{"formula": "ordered Sc0.5Ga0.5N", "sg": "R-3m", "xc": "DFT-PBE", "shear modulus (Hill average) [GPa]": 118.5, "Young's modulus (Hill average) [GPa]": 296.9, "elastic constant C11 [GPa]": 399.6, "elastic constant C12 [GPa]": 118.2, "elastic constant C13 [GPa]": 84.31}